DFT results

Ba2PF [R-3m] by HSE06 → calculated energy band gap 1.74 eV
trigonal Ge11MoTe8Se4(10-10) [P3m1] by r2SCAN+rVV10 (remark: perhaps lowered by a distortion) → γ_surf 0.36 J/m²
triclinic Mg2TlSn2As5(100) [P1] by r2SCAN+rVV10 → γ_surf 0.75 J/m²
hexagonal Mg2In4Te5 [P-6m2] by r2SCAN+rVV10 → cell volume per atom 31.6 Å^3/atom
monoclinic AsSe2 [P21/c], H interstitial defect (H(i)) by the study of a defect (r2SCAN+rVV10, against HSE06's band edges) → defect formation energy for a midgap Fermi level, minimized over the allowed atomic chemical potentials 1.21 eV
Sr6Ge2OS [P21/c] by HSEsol → magnetic moment 0.00 Bohr magnetons per atom
monoclinic CoHf29N40 [C2/m] by r2SCAN → cell volume per atom 13.0 Å^3/atom
monoclinic Cu7O8(100) [C2/m] by r2SCAN+U+rVV10 → work function Φ 6.53 eV
hexagonal BN [P-62c] by r2SCAN+D4 → density 2.24 g/cm³, signed distance to the hull of all other phases (positive above) 5 meV atom⁻¹; vs measured: BN (phase not stated): density 2.2 g/cm³ (293 K)
monoclinic TaNb4S4 [Pm] by RPBE → DFT-RPBE adsorption energy E_ads of H -0.94 eV
hexagonal KTi12Ga3C6O6 [P-62m] by r2SCAN → cell volume per atom 13.3 Å^3/atom
Ba3La7Cr7Ti3O30 [P1] by r2SCAN+U (on a learned potential's structures, which DFT didn't relax again where its forces were small, with any size correction from that potential's own relaxations) (remark: here with no correction for the supercell's size) → 3D percolation barrier for vacancy-mediated O migration 1.17 eV
Zn3Si5N8 [P1] by HSE06 → calculated smallest direct gap 2.70 eV
rocksalt MgTe by HSE06 → calculated energy band gap 1.08 eV; vs measured: MgTe (phase not stated): band gap 3.5 eV (approximate value)
monoclinic Sr3IrO6 [P21/c] by r2SCAN → shear modulus G 48 GPa, Young's modulus of elasticity 126 GPa
tetragonal Ta2WAu2(001) [I4/mmm] by r2SCAN+rVV10 → work function Φ 5.05 eV
MoPt2-type WPt2(015) by r2SCAN → work function Φ 5.35 eV
SnGeTe2 [Pm], (001) surface by r2SCAN+rVV10 → γ_surf 0.35 J/m²
Ca2AgZn3As4 [P-3m1] by r2SCAN → magnetic moment 0.00 Bohr magnetons per atom
monoclinic Ni4VW3O16 [P2], element: O, temperature: 1200, vacancies: 2 by PET-OMat, by classical dynamics (remark: an upper limit, from simulated cells that differ widely) → log10 of the O tracer diffusion coefficient (or its upper bound) at 1200 K with 2% O vacancies, from MD with a universal interatomic potential -7.93 cm²/s
IrSbS [Pmn21], elements: metals by r2SCAN+rVV10 → minimum anti-site pair energy 4.56 eV
monoclinic KCa2Ta3O10 [P21/m] by r2SCAN → density 6.13 g/cm³, signed distance to the hull of all other phases (positive above) 20 meV atom⁻¹, cohesive energy of the solid 6.76 eV atom⁻¹
tetragonal HfZr4Ge3(001) [I4/mcm] by r2SCAN → work function Φ 3.57 eV
Al3VO6 [P-1] by r2SCAN+U → shear modulus G 92 GPa, Young's modulus of elasticity 239 GPa